Simulation summary

Sn2CGe [No. 115], under an applied pressure of 3 GPa by PET-OMAD-S (machine-learned potential) → cell volume per atom 20.9 Å³ per atom
Mn3PtTe4 [No. 12], FM state by PBEsol → heat of formation -0.07 eV/atom
Mn4HgPb [P-6m2], +2.4% biaxial strain in the (10-10) plane by PBEsol → unit-cell parameter c 5.591 Å, crystal density 10.34 g/cm^3, avg. NN distance rNN 2.638 Å, min. Hg–1NN distance 2.624 Å, first-shell Hg bond distance (max.) 2.975 Å, strain perpendicular to the (10-10) plane -1.670 %
Si5GeN8 [Pm], +3% biaxial strain in the (001) plane, other dimensions held by PBE → avg. NN distance rNN 1.776 Å, min. Si–1NN distance 1.743 Å, first-shell Si bond distance (max.) 1.811 Å